First-principles data

Compound & Symmetry & Method & Energy separation between the two highest valence bands [eV] \\
\hline
Tl5Se2Br & I4/mcm & r2SCAN+rVV10 & 0.15 \\
perovskite LaTmO3 & - & DFT-r2SCAN & 0.00 \\
SbNS2F6 & C2/m, no. 12 & r2SCAN+rVV10 & 0.04 \\
BaYS2F & P4/mmm, no. 123 & r2SCAN+rVV10 & 1.16 \\
Rb3KAg2P2 & Pm, no. 6 & r2SCAN+rVV10 & 0.23 \\
RbSrInBr6 & P-31c, no. 163 & r2SCAN+rVV10 & 0.00 \\
C9H10NO9Sm & P-1, no. 2 & r2SCAN+rVV10 & 0.12 \\
Ba2LaInTe5 & Cmc21, no. 36 & r2SCAN+rVV10 & 0.00 \\
(C2H6OS)(CHBr3) & Cc, no. 9 & r2SCAN+rVV10 & 0.01 \\
BaAg2SiSe3S & P1 & r2SCAN+rVV10 & 1.50 \\
CsSr2Cl5 & Immm, no. 71 & r2SCAN+rVV10 & 0.13 \\
MgCd2S3 & Imm2 & DFT-r2SCAN & 0.00 \\
Ba3Si2B6O16 & P-1 & DFT-r2SCAN & 0.01 \\
SrPb3Br8 & R-3m, no. 166 & r2SCAN+rVV10 & 0.09 \\
C29H32N4O4 & I-4, no. 82 & r2SCAN+rVV10 & 0.00 \\
Ba2La2ZnW2O12 & R-3 & DFT-r2SCAN & 0.00 \\
HSCl7 & P-1, no. 2 & r2SCAN+rVV10 & 0.04 \\
YAgTe2 & P-421m, no. 113 & r2SCAN+rVV10 & 0.16 \\
C8H14F3PS & P-1 & r2SCAN+rVV10 & 0.00 \\
NbOI2Cl & C2, no. 5 & r2SCAN+rVV10 & 0.05 \\
Ba2ScAlSe5 & Cmc21, no. 36 & r2SCAN+rVV10 & 0.00 \\
MgHfN2 & Pnma, no. 62 & DFT-r2SCAN & 0.67 \\
C13H15O4P & P21, no. 4 & r2SCAN+rVV10 & 0.00 \\
Ca4BiO(PO4)3 & P21/m, no. 11 & DFT-r2SCAN & 0.00 \\